DFT results

We ran r2SCAN meta-GGA on B2InNbO6 in Pmn21 and found that its hole mass along the b-axis is 1.3 mₑ, its hole effective mass along c is 1.9 mₑ and its a-axis hole effective mass is 5.1 mₑ.
When intermetallic Hf5ZrIn6 in Cmmm is calculated with r2SCAN meta-GGA, the volume-normalized absorption cross section of a small nanosphere in water (400–700 nm) is 14 μm²/μm³ and the volume-normalized absorption cross section of a small nanosphere in water (700–1350 nm) is 6.9 μm²/μm³.